DFT results

Task: estimate the HSE06 hybrid DFT result for In3WO7 [Cmcm, orthorhombic] (remark: the magnetic order is undecided).
Answer: net magnetization 0.00 Bohr magnetons per atom

Task: estimate the r2SCAN meta-GGA result for BaPd4Sn2 [I4/mcm, tetragonal].
Answer: net magnetization 0.00 Bohr magnetons per atom

Task: estimate the r2SCAN meta-GGA result for AgSbTe2 [R-3m].
Answer: net magnetization 0.00 Bohr magnetons per atom

Q: What does r2SCAN0 give for CaF2 (calcium difluoride) [Fm-3m, cubic]?
A: The net magnetization is 0.00 Bohr magnetons per atom.

Task: estimate the r2SCAN meta-GGA result for MgZr6Sn [P-6m2].
Answer: net magnetization 0.00 Bohr magnetons per atom

Q: What does r2SCAN meta-GGA give for Sc3ZrN4 [Pm-3m, cubic]?
A: The net magnetization is 0.00 Bohr magnetons per atom.

Task: estimate the r2SCAN meta-GGA result for HgTh2N2 [I4/mmm].
Answer: net magnetization 0.00 Bohr magnetons per atom

Q: What does r2SCAN meta-GGA give for NaLaTa2O7 [I-4m2, tetragonal]?
A: The net magnetization is 0.00 Bohr magnetons per atom.